First-principles data

With r2SCAN, we obtain for a (10-10)-oriented surface of LaCuIn (P-62m) (6.4 Å film) a mean distance to the nearest neighbour of 2.859 Å, a distance between the film's outermost nuclei of 5.081 Å and a shortest distance between two atoms of 2.783 Å.
With r2SCAN, we obtain for a (100)-oriented surface of TiNi5Cu2 (I4/mmm) (7.2 Å film) a mean distance to the nearest neighbour of 2.430 Å, a distance between the film's outermost nuclei of 5.400 Å and a shortest distance between two atoms of 2.391 Å.
With r2SCAN, we obtain for a (11-20)-oriented surface of MoNiCu (P-6m2) (8.2 Å film) a mean distance to the nearest neighbour of 2.424 Å, a distance between the film's outermost nuclei of 6.471 Å and a shortest distance between two atoms of 2.331 Å.
Calculations on a (100)-oriented surface of CaAgCuSi2 (I-4m2) (4.1 Å film) with r2SCAN yield a mean distance to the nearest neighbour of 2.489 Å, a distance between the film's outermost nuclei of 3.210 Å and a shortest distance between two atoms of 2.321 Å.
With HSE06, we obtain for a (010)-oriented surface of Ga3Al3Sb2PAs3 (Cm) (18.4 Å film) a mean distance to the nearest neighbour of 2.450 Å, a distance between the film's outermost nuclei of 17.25 Å and a shortest distance between two atoms of 2.343 Å.
With r2SCAN, we obtain for a (110)-oriented surface of Sr3Cu2In4 (C2/m) (12.9 Å film) a mean distance to the nearest neighbour of 2.896 Å, a distance between the film's outermost nuclei of 11.37 Å and a shortest distance between two atoms of 2.654 Å.
Calculations on a (10-10)-oriented surface of FeCo3Ni8 (P-31m) (3.7 Å film) with PBEsol yield a mean distance to the nearest neighbour of 2.334 Å, a distance between the film's outermost nuclei of 2.323 Å and a shortest distance between two atoms of 2.227 Å.
With r2SCAN, we obtain for a (10-10)-oriented surface of Sc3ZnAl3Ge2 (P-62m) (5.9 Å film) a mean distance to the nearest neighbour of 2.634 Å, a distance between the film's outermost nuclei of 4.569 Å and a shortest distance between two atoms of 2.584 Å.
Calculations on a (110)-oriented surface of ScTi4Ir5 (P4/mmm) (8.3 Å film) with r2SCAN yield a mean distance to the nearest neighbour of 2.597 Å, a distance between the film's outermost nuclei of 6.773 Å and a shortest distance between two atoms of 2.471 Å.
Calculations on a (11-20)-oriented surface of Hf2C (R-3m) (6.5 Å film) with r2SCAN yield a mean distance to the nearest neighbour of 2.171 Å, a distance between the film's outermost nuclei of 4.881 Å and a shortest distance between two atoms of 2.125 Å.
With r2SCAN, we obtain for a (11-20)-oriented surface of Mg7Pd2Ag (P3m1) (9.2 Å film) a mean distance to the nearest neighbour of 2.666 Å, a distance between the film's outermost nuclei of 8.335 Å and a shortest distance between two atoms of 2.582 Å.
Calculations on a (10-10) film of Hf2Co3Ge (about 9 Å thick (on the ordered crystal's own axes), with Ni for the outermost Co) with PBEsol yield a mean distance to the nearest neighbour of 2.477 Å, a height between the outermost atoms of 7.287 Å and a distance from a replaced site to the nearest atom of the rest of the film of 2.399 Å.